Calculated properties

HSE06+D3 predicts that BrClNb (R-3) has a ΔH_f of -1.07 eV per atom.
DFT-PBEsol gives B4IrOs3 (P-6m2) a density of 16.26 g/cm³ and a DOS at E_F of 0.27 per eV per atom.
DFT-HSE06 gives GeI2La2 (P3m1) a theoretical band-gap energy of 0.82 eV.
HSE (33% exact exchange) defect energies in mass action predicts that Be-doped (10^18.5 cm⁻³) GaP alloyed with 24% GaAs and grown at 950 °C with an anion share of 0.5 has a log₁₀ of the hole density in cm⁻³ of 18.43, a log₁₀ of the solubility C_sol in cm⁻³ of 19.56 and a supersaturation (μ − μ_sat) of -0.491 eV.
VASP (mBJ) gives a 1.3 µm thick InP layer with a doping concentration of 1.5 × 10¹⁶ cm⁻³ a reverse breakdown voltage V_BR of 60.0 V, a log10 tunnel current at BV of -15.6 A/cm², a threshold energy for electron-initiated impact ionization of 3.29 eV, an electron drift velocity at the onset of breakdown of 0.545 10⁷ cm/s and an electric field at α_p = 10⁴ cm⁻¹ of 0.437 MV/cm.
r2SCAN+rVV10 predicts that BeF3In (Pca21) has a density of 4.10 g/cm³ and a cohesive energy (E_coh) of 4.67 eV per atom.
B3LYP-D3(BJ) energies with OrbMol vibrations in transition-state theory gives the B(SCC(F)(F)F)3 molecule at a temperature of 450 °C a log (base 10) of the selectivity factor for oxide of -0.49.
DFT-PBE gives Cs2LiIr3Ga4 (I4/mmm) a volume of 27.9 Å³/atom.
DFT-PBE predicts that the (001) surface of CsPb6Rh2 (P4/mbm) (same facet, different termination) has a surface energy per unit area of 0.27 J m⁻².
DFT-r2SCAN gives CaMgO2 (R-3m) a net spin moment of 0.00 μB per atom.
r2SCAN+rVV10 predicts that the (100) surface of ZnSbO2Cl (P4mm) has a semilocal ionisation potential IP = E_vac − E_V of 6.87 eV and an E_vac − E_CBM (semilocal DFT) of 4.46 eV.
HSE06+D3 gives Cd2S4Sn (I-42m) a ΔH_f of -0.60 eV per atom.
RPBE predicts that the (001) surface of ZrAsP (P4/nmm) has an activation barrier E_a for dissociating gaseous H2O on the surface, calculated with the RPBE functional of 1.03 eV, an E_TS for H2O dissociation in RPBE of 1.03 eV and a RPBE dissociative adsorption energy of H2O (adjacent fragments) of 0.69 eV.
RPBE gives the Cu/Ru(0001) surface (T = 160 °C, p = 100 Pa) (remark: counted from water less hydrogen) an O adsorbate energy of 0.75 eV.
HSE (33% exact exchange) defect energies in mass action predicts that CuI:Li (N_Li = 10^18.3 cm⁻³, T_growth = 225 °C, anion share = 0.7) has a log₁₀ of the hole density in cm⁻³ of 19.62.
r2SCAN+rVV10 predicts that BrIPb (P-3m1) has a volume of 38.6 Å³/atom.